DFT results

Calculations on a single Ru adatom on one layer of pseudomorphic Zn on Cu(100) with r²SCAN+rVV10 (remark: functionals disagree on its spin; the added element's arrangement is assumed) yield a d$_{TS}$(ad–Zn), shortest, lowest-barrier hop of 2.36 Å, an adatom height at the transition state of the easiest hop, relative to the clean surface's outermost atom of 1.78 Å, a Bader charge at the transition state for the most favourable hop of -0.24 e and an adatom local spin magnetic moment, magnitude, by Hirshfeld analysis at the saddle of the minimum-barrier hop of 1.73 μ_B.